* BaSrF4 (R-3m): PW91 calculated bandgap 6.60 eV